Q: What does MACE-MPA-0 (machine-learned potential) give for monoclinic Sn3Se4 (space group C2/m, #12)?
A: The min. optical phonon freq. at Γ (imag. as negative) is 44.87 cm-1.

Task: estimate the PET-OMat-S+D3(BJ) (machine-learned potential) result for monoclinic Sn3GeS4Se4 (space group Pm, #6).
Answer: min. optical phonon freq. at Γ (imag. as negative) 36.80 cm-1

Task: estimate the PBEsol result for trigonal CoPt (space group P-3m1, #164).
Answer: min. optical phonon freq. at Γ (imag. as negative) 48.57 cm-1

Task: estimate the PBEsol result for HfTa5Mo6 (space group Immm).
Answer: min. optical phonon freq. at Γ (imag. as negative) 112.1 cm-1

Q: What does PBEsol give for hexagonal Hf2PdP2 (space group P63/mmc, #194)?
A: The min. optical phonon freq. at Γ (imag. as negative) is 69.52 cm-1.

Task: estimate the MACE-MPA-0 (machine-learned potential) result for AgCuGa4 (space group P4/mmm).
Answer: min. optical phonon freq. at Γ (imag. as negative) 62.44 cm-1

Task: estimate the EAM (force field) result for tetragonal Ti2CoCu (space group P4mm, #99).
Answer: min. optical phonon freq. at Γ (imag. as negative) 173.3 cm-1

Q: What does PET-MAD-S 1.6+D3(BJ) (machine-learned potential) give for rhombohedral TiP2S6 (space group R3, #146)?
A: The min. optical phonon freq. at Γ (imag. as negative) is 109.2 cm-1.

Q: What does PET-OMAD-S (machine-learned potential) give for tetragonal ZnIn8 (space group I4/mmm, #139)?
A: The min. optical phonon freq. at Γ (imag. as negative) is 27.07 cm-1.

Q: What does PBEsol give for BaAgGa3 (space group I4mm)?
A: The min. optical phonon freq. at Γ (imag. as negative) is 66.73 cm-1.

Task: estimate the PBEsol result for orthorhombic SrPd5Bi2 (space group Immm, #71).
Answer: min. optical phonon freq. at Γ (imag. as negative) -37.38 cm-1

Task: estimate the PBEsol result for hexagonal Zr6GaBi2 (space group P-62m, #189).
Answer: min. optical phonon freq. at Γ (imag. as negative) 79.33 cm-1

Q: What does SevenNet-l3i5 (machine-learned potential) give for orthorhombic Cr5Al (space group Cmmm, #65)?
A: The min. optical phonon freq. at Γ (imag. as negative) is 88.13 cm-1.

Q: What does r2SCAN give for tetragonal Na2Fe2OSe2 (space group I4/mmm, #139)?
A: The min. optical phonon freq. at Γ (imag. as negative) is 77.08 cm-1.

Task: estimate the PET-OMat-S (machine-learned potential) result for cubic IrPdCuGa (space group F-43m, #216).
Answer: min. optical phonon freq. at Γ (imag. as negative) 140.5 cm-1

Task: estimate the MACE-MPA-0 (machine-learned potential) result for monoclinic Ag6Al (space group C2/m, #12).
Answer: min. optical phonon freq. at Γ (imag. as negative) 57.93 cm-1